Computed values

r2SCAN+rVV10 predicts that oxygen vacancy near the interface of silicon (001) with SiO₂ (0.0 Å into the Si from interface 1, total charge 0, reaction: Si-Si + NH3 → Si-NH2 + H-Si) (remark: one path at one site in one model; the bonds that change differ from those named; may include a change elsewhere in the stack; more than one step, with one saddle converged; not checked against measurements) has an energy of the transition state relative to the neutral site alone and NH3 in the gas of 1.44 eV.
HSE06 gives a normal Ge-Ge bond near the interface between nitrided GeO₂ and Ge(001) (1.1 Å into the Ge from interface 2, total charge 0, reaction: among the atoms of Ge-Ge + NH3, a step that breaks Ge-N, Ge-Ge and N-H and forms Ge-H, Ge-H, Ge-O and Ge-N) (remark: one path at one site in one model; a more direct path may be much lower; an end point may not be fully relaxed; more than one step, with one saddle converged; not checked against measurements) an energy of the transition state relative to the neutral site alone and NH3 in the gas of 2.65 eV.